First-principles data

According to PBE0-D3(BJ)//ωB97X-D3(BJ), the gas-phase dissociative ionization e⁻ + Fe(C2Me2)(CO)3 → Fe(CO)3 + MeC≡CMe⁺ + 2 e⁻ (C2Me2: 2-butyne) (remark: not checked against measurements; the double hybrid and the other functionals disagree) has a thermochemical threshold energy at 0 K of 10.83 eV.
At the r2SCAN-D4//ωB97X-D3(BJ) level, the gas-phase dissociation Rh(chd) → Rh + chd (chd: 1,3-cyclohexadiene) (remark: not checked against measurements; a ground state's spin is unsure; an atom's spin-orbit lowering may be too small) shows a bond dissociation energy at 0 K of 2.19 eV.
At the hybrid DFT (HSE06) level, O interstitial near the interfaces of HfO2 on SiO2 on Si(001) (0.6 Å into the Si from interface 1, the upper (001) face of Si against SiO2, bonded to 2 Si at charge 0, bonded to 2 Si at charge -2) (remark: one site in one model; one charge is only metastable; not converged with the cell's size; this method missed its lab check) shows a transition level above valence band of Si (0/-1) of 4.38 eV, a transition level below conduction band of Si (0/-1) of -3.25 eV, a transition level above valence band of amorphous SiO2 (0/-1) of 8.33 eV, a transition level below conduction band of amorphous SiO2 (0/-1) of -0.86 eV, a transition level above valence band of amorphous HfO2 (0/-1) of 7.58 eV and a transition level below conduction band of amorphous HfO2 (0/-1) of -2.02 eV.
According to r2SCAN+rVV10 on rescaled rev-vdW-DF2 geometries, Mo_Co in CoSi2(111) (Si-terminated, site depth 0.7 Å) (remark: the same calculation in rev-vdW-DF2 missed its lab check on pure metals; the thin clean slab is slightly more stable with its upper planes slid) has a substitution energy (Mo taken from solid Mo, Co returned to ferromagnetic solid Co) of 1.52 eV.
According to r2SCAN+rVV10 on rescaled rev-vdW-DF2 geometries, interstitial sulfur just below the Ni/Si-terminated (111) surface of NiSi (axes b < a < c, 1.3 S atoms/nm², most stable site up to 2.15 Å deep) (remark: the same calculation in rev-vdW-DF2 missed its lab check on pure metals; a whole plane shifted sideways, so it may depend on the slab's size; metastable, as a structure with a displaced host atom lies over 1 eV lower) has an absorption energy (S taken from gaseous H2S minus H2, negative if exothermic) of 3.26 eV and an energy relative to S on the surface of 4.65 eV.
At the rev-vdW-DF2 level, Ni(iPr-dad) adsorbed on Ni(111) (iPr-dad: 1,4-diisopropyl-1,4-diazabutadiene) shows a net Bader charge on the adsorbate of -0.02 e, a work function change on adsorption (one adsorbate per 1.32 nm²) of -1.17 eV and a highest harmonic wavenumber of the adsorbate of 3044 cm-1.
According to scalar-relativistic r2SCAN, a single gas-phase pair of neutral Ne and Ta atoms (lowest electronic state found, spin-unrestricted) has an expectation value of S² (1.2 Å apart) of 0.76, an expectation value of S² (1.3 Å apart) of 3.79, an expectation value of S² (1.4 Å apart) of 3.79, an expectation value of S² (1.5 Å apart) of 3.79, an expectation value of S² (1.6 Å apart) of 3.81 and an expectation value of S² (1.8 Å apart) of 3.78.
According to B2GP-PLYP-D3(BJ)//ωB97X-D3(BJ), the gas-phase dissociation SiH3(dmae) → SiH2(dmae) + H (dmae: 2-dimethylaminoethoxo) (remark: not checked against measurements) has a bond dissociation energy at 0 K of 3.75 eV.
At the HSE06 on r2SCAN+rVV10 geometries level, layered hexagonal phase of GaN with a gadolinium cation fraction of 33.3%, constrained to stay flat (stress-free, one quasi-random Ga32Gd16N48 cell) (remark: not checked against measurements; 4f levels left out) shows a highest filled level relative to the wurtzite phase's (aligned at the anions) of 0.61 eV and a lowest empty level relative to the wurtzite phase's (aligned at the anions) of -0.09 eV.
At the B2GP-PLYP-D3(BJ)//ωB97X-D3(BJ) level, vapor-phase Rh(CO)(NO) splitting into neutral Rh(NO) and CO fragments (remark: not checked against measurements) shows a bond dissociation energy at 0 K of 1.83 eV.
According to RPBE on rescaled r2SCAN geometries, an unsupported 0.43-nm-thick nanosheet with (100) faces, made of Mo3Si (space group Pm-3n) (3 atomic layers, both faces Mo/Si-terminated, 300 K, current along the more conductive in-plane <100> axis) (remark: not checked against measurements) has a ballistic conductance per width of 5.18 G₀/nm, a ballistic conductance per cross-sectional area of 0.931 ×10¹⁵ S/m², a ratio to the bulk's ballistic conductance per area of 1.16, a ratio to the bulk's conductivity (at the same constant relaxation time) of 0.923 and a share of the ballistic conductance in the majority spin channel of 44 %.
According to transition-state theory on ωB97M-V//PBE0-D3(BJ), the gas-phase reaction Te(NEtMe)2 + NH3 → Te(NH2)(NEtMe) + HNEtMe (remark: not checked against measurements; the barrier from the reactants' complex may be much higher) has a log10 of the rate per molecule in s⁻¹ under 100 Pa of the co-reactant (200 °C) of -6.6, a log10 of the rate per molecule in s⁻¹ under 100 Pa of the co-reactant (300 °C) of -5.0 and a log10 of the rate per molecule in s⁻¹ under 100 Pa of the co-reactant (400 °C) of -3.9.
At the r2SCAN+rVV10//rev-vdW-DF2 level, MoOI3* → MoOI2* + I* on Mo(110) precovered with 8.0 O/nm² (1.12 nm² cell) (remark: the same calculation in rev-vdW-DF2 missed its lab check on clean surfaces' barriers; the layer rearranges into a higher form than its reference, and a lower one may exist; the barrier may be too high, as the path starts above the reactants' lowest state; the saddle has no imaginary mode on a rigid slab) shows an activation barrier from the adsorbed reactant of 0.60 eV and a reverse activation barrier from the separately adsorbed products of 0.85 eV.
At the r2SCAN+rVV10//rev-vdW-DF2 level, loss of one H from SiH3OC(CH3)(CHC(CH3)(O))* to form SiH2OC(CH3)(CHC(CH3)(O))* and H* on rhodium (211) (remark: not checked against measurements; a lower, chelated state may have been missed; the slab's lower magnetic state isn't used) shows a reaction energy (each species adsorbed separately) of -2.23 eV.
According to HSE06-D3(BJ)//r2SCAN+rVV10, the etch step (*N)SiF3 + *Si-F → *N-*Si + SiF4(g), where the two that stay were already bonded before the step (SiF4 leaving, with a neighbour's F; once the site has reacted with 2 HF) on β-Si3N4(0001) at a coverage of 6.0 F nm⁻² plus 6.0 NH nm⁻² (1.50 nm² cell) (remark: r2SCAN+rVV10 missed its lab check on barriers; a higher saddle may lie on the way; the saddle covers only part of the step) has an activation barrier of 2.77 eV and an overall barrier (largest rise from any state to a later one, desorption included) of 3.13 eV.
At the transition-state theory on RPBE//r2SCAN+rVV10 level, the reaction PH3(g) → PH2* + H* (dissociative adsorption) at the two atoms of one dimer (bare Si and bare Si) on clean Si(001)-(2×1) surface with a nearby P atom in the nearest equivalent top site without a bond to the reaction site (2.36 nm² cell) (remark: r2SCAN+rVV10 missed its lab check on barriers; the adsorbed state is at another site) shows a log10 of the rate constant of crossing the barrier in s⁻¹ (from the adsorbed state, 400 °C) of 7.9, a log10 of the rate constant of crossing the barrier in s⁻¹ (from the adsorbed state, 600 °C) of 8.9, a log10 of the rate constant of crossing the barrier in s⁻¹ (from the adsorbed state, 800 °C) of 9.6 and a log10 of the rate constant of crossing the barrier in s⁻¹ (from the adsorbed state, 1000 °C) of 10.1.